DFT results

At the GGA-PBEsol level, AgAl4 intermetallic (space group I4/mmm) shows a density of 4.421 g cm⁻³, an average nearest-neighbor distance of 2.815 angstrom, a unit-cell parameter a of 2.871 angstrom, a unit cell dimension c of 19.67 angstrom and a ⟨dNN⟩ (Ag site, 12-fold coordination) of 2.830 angstrom.

According to GGA-PBE, the titanium aluminum nitride Ti2AlN3 (space group P-3m1) has a density of 4.924 g cm⁻³, an average nearest-neighbor distance of 2.065 angstrom, a unit-cell parameter a of 2.961 angstrom, a unit cell dimension c of 7.316 angstrom and a ⟨dNN⟩ (Ti site, 6-fold coordination) of 2.125 angstrom.

At the GGA-PBEsol level, the vanadium selenide V2Se5 (space group Cmmm) shows a density of 4.750 g cm⁻³, an average nearest-neighbor distance of 2.366 angstrom, a unit-cell parameter a of 4.824 angstrom, a cell length b of 15.29 angstrom, a unit cell dimension c of 4.708 angstrom and a shortest distance between vanadium and a neighbouring atom of 2.306 angstrom.

At the GGA-PBEsol level, HfTa2WC4 (space group R3m) shows a density of 14.53 g cm⁻³, an average nearest-neighbor distance of 2.215 angstrom, a unit-cell parameter a of 3.149 angstrom, a unit cell dimension c of 30.83 angstrom and a ⟨dNN⟩ (W site, 6-fold coordination) of 2.191 angstrom.

At the GGA-PBEsol level, SmLa intermetallic (space group R-3m) shows a density of 7.204 g cm⁻³, an average nearest-neighbor distance of 3.608 angstrom, a unit-cell parameter a of 3.608 angstrom, a unit cell dimension c of 17.75 angstrom and a shortest distance between samarium and a neighbouring atom of 3.608 angstrom.

At the GGA-PBE level, ZnGeN2 (space group P21/c) shows a density of 5.566 g cm⁻³, an average nearest-neighbor distance of 1.910 angstrom, a unit-cell parameter a of 5.555 angstrom, a cell length b of 6.453 angstrom, a unit cell dimension c of 5.529 angstrom and a ∠(a, c) of the conventional cell of 91.29 degrees.

At the GGA-PBEsol level, Ba2PbBi2 (space group Cmc21) shows a density of 7.474 g cm⁻³, an average nearest-neighbor distance of 3.257 angstrom, a unit-cell parameter a of 4.894 angstrom, a cell length b of 21.54 angstrom, a unit cell dimension c of 7.587 angstrom and an average first-shell bond length around the Bi site of 3.099 angstrom.

According to GGA-PBEsol, tiemannite (HgSe) (ε_biax = +4.5% in the (001) plane) has a density of 7.931 g cm⁻³, an average nearest-neighbor distance of 2.677 angstrom, a d_min(Hg–first shell) of 2.677 angstrom, a largest Hg–ligand distance in the first coordination shell of 2.677 angstrom and an out-of-plane strain ε⊥ for the (001) orientation of -7.078 %. Experimentally, unstrained HgSe (tiemannite, F-43m) has a density of 8.24 g/cm³ (calculated from X-ray cell).